Computed values

When LuPdSn in P-62m (element: Sn) is calculated with r2SCAN, harmonic, the r2SCAN rms vibrational amplitude of Sn per Cartesian direction at 298 K is 0.079 Å.

When Sn$_2$PdRuHf$_2$ in P$\bar{4}$m2, #115 (element: Sn) is calculated with r2SCAN, harmonic, the r2SCAN rms vibrational amplitude of Sn per Cartesian direction at 298 K is 0.076 Å.